First-principles data

| compound | space group | system | functional | remark | result |
|---|---|---|---|---|---|
| Al4Te2SeS | - | sulfur-site iodine in a sheet, site fraction 1/4 | LDA | - | calculated maximum gap around the Fermi energy 1.152 eV; calculated E_gap (HOMO-LUMO) 0.000 eV |
| tetragonal GeHf3O8 | P-4m2 | neutral antisite germanium on the hafnium sublattice (site 1 of 2), supercell of 24 atoms | HSE06@PBE | - | calculated maximum gap around the Fermi energy 6.073 eV; calculated E_gap (HOMO-LUMO) 6.073 eV |
| orthorhombic GeTi2VO8 | Cmm2 | neutral antisite germanium on the titanium sublattice (site 1 of 2), supercell of 24 atoms | HSE03 | doubtful | calculated maximum gap around the Fermi energy 2.529 eV |
| orthorhombic Zr3HfO8 | Pmm2 | zirconium-site niobium (site 2 of 2), site fraction 1/12 | RPBE | - | calculated maximum gap around the Fermi energy 3.383 eV; calculated E_gap (HOMO-LUMO) 0.319 eV |